r2SCAN predicts that O migration by the vacancy mechanism in HfO2 (monoclinic, charge +2) (remark: not checked against measurements) has a migration energy for a nearest-neighbour jump of 2.53 Å of 0.80 eV.
r²SCAN on a learned potential's paths predicts that Ba vacancy hopping in cubic SnBaO₃ (space group No. 221) (ion charge: 2, path: the easiest) has a diffusion barrier of 4.74 eV.